DFT results

formula	space group	case	theory	E_surf [J/m²]
Ta8Au	I4/mmm	(100) surface	r2SCAN	2.73